Calculated properties

Compound & Space group & Case & Method & Result & experiment \\
\hline
Na$_3$YH$_2$O$_2$ & No. 166 & - & r2SCAN meta-GGA & volume 14.1 Å³ per atom & - \\
copper gallium sulfide (Cu$_6$Ga$_4$S$_9$) & No. 8 & - & DFT-LDA & formation energy from the elements -0.53 eV per atom & - \\
Na5Lu6AuS12 & C2 & - & r2SCAN meta-GGA & net magnetization 0.00 μB per atom & - \\
ThCr2Si2-type KNi$_2$Se$_2$ & - & (001)-oriented surface, no spin & DFT (PBE) & surface energy σ 0.31 J/m^2 & - \\
magnesium tungsten sulfide (MgW$_2$S$_7$) & No. 5 & - & r2SCAN+rVV10 & theoretical density 3.65 g/cc; decomposition energy (negative if stable) 280 meV per atom; cohesive energy of the solid 4.63 eV per atom & - \\
Al with 0.25% Y, 60 nm grains and Σ5(310) boundaries & - & - & our DFT code (PBE) with saddles & GB self-diffusion activation energy (solute-covered boundary) 1.13 eV; intragranular solute content X$_g$ 0.037 at%; E$_{seg}$ -1.39 eV; log10 lifetime (h) 3.55 & - \\
potassium sodium calcium hydride (KNaCaH$_4$) & No. 129 & - & r2SCAN meta-GGA & net magnetization 0.00 μB per atom & - \\
LiPd & P-6m2 & - & DFT (PBE) & calculated band gap 0.00 eV & - \\
calcium rhodium boride (CaRh$_2$B$_2$) & No. 70 & (111)-oriented surface & r2SCAN meta-GGA & surface energy σ 1.45 J/m^2 & - \\
InGaTeO$_6$ & No. 149 & - & NEVPT2 & Cr³⁺ ⁴T2 band energy 1.44 eV; ⁴A2→⁴T1(F) transition energy of Cr³⁺ 2.31 eV & - \\
Sr$_2$CuO$_2$Br & No. 166 & - & r2SCAN meta-GGA & r2SCAN high-frequency relative permittivity 3.61 & - \\
C15 ZrNi$_2$ & - & - & r2SCAN meta-GGA & formation energy from the elements -0.39 eV per atom & - \\
intermetallic La$_2$Os & No. 58 & (010)-oriented surface & DFT (PBE) & surface energy σ 0.83 J/m^2 & - \\
lanthanum fluoride & No. 194 & - & r2SCAN meta-GGA & theoretical density 5.92 g/cc; cohesive energy of the solid 6.13 eV per atom & LaF3 (P-3c1): cohesive energy = 6.13 eV per atom (heats of formation); LaF3 (phase not stated): density = 5.981 g/cm³ (single crystal, 111 K) \\
10 µm wurtzite BN layer with a doping concentration of 5×10¹⁶ cm⁻³ & - & - & VASP (PBE) & breakdown voltage (BV) 1510 V; electric field at α$_n$ = 10⁴ cm⁻¹ 8.79 MV/cm; hole-initiated impact ionisation threshold (E$_{th}$,h) 7.24 eV & - \\
NbBrCl & No. 216 & - & r2SCAN meta-GGA & r2SCAN high-frequency relative permittivity 6.50 & - \\
TlLaTeSe & No. 156 & (11-20)-oriented surface & r2SCAN+rVV10 & surface energy σ 0.65 J/m^2 & - \\
Si: silicon with 1 Li and 1 H added, and 1 Si removed, in charge state −2, structure 10f890 & - & - & our DFT code (PBEsol) & E$_{rel}$ (start = 0) -0.55 eV & - \\
intermetallic CaThPt$_3$ & No. 65 & - & r2SCAN+rVV10 & formation energy from the elements -1.13 eV per atom & - \\
hafnium nickel tin oxide (Hf$_8$Ni$_9$Sn$_8$O) & No. 44 & no spin & r2SCAN meta-GGA & formation energy from the elements -0.65 eV per atom & - \\
CsKSi$_2$H$_6$ & No. 166 & - & r2SCAN+U ΔSCF estimate (by force constants at a structure that a learned potential relaxed and DFT didn't) & predicted Stokes shift ΔS for Eu²⁺ 0.50 eV; estimated Eu²⁺ emission bandwidth at 300 K 296 meV & - \\
RbLi3Pt6 & P-62m & - & DFT (PBE) & net magnetization 0.00 μB per atom & - \\
AgPaTe3 & Cmcm & - & r2SCAN+rVV10 & volume 29.1 Å³ per atom & - \\
chromium iron boride (CrFeB$_2$) & No. 38 & - & r2SCAN meta-GGA & net magnetization 0.70 μB per atom & - \\